Simulation summary

Compound  Space group  System  Theory  Result
face-centered cubic W  -  -  revPBE  density of states within about 0.2 eV of the Fermi level 1.298 states/eV per atom; mean Fermi velocity 4.641 10⁵ m/s
orthorhombic ZrNiGe2  Pmn21, #31  ε_biax = +1% in the (001) plane  PET-OMAD-S (machine-learned potential)  volume 16.0 Å³ per atom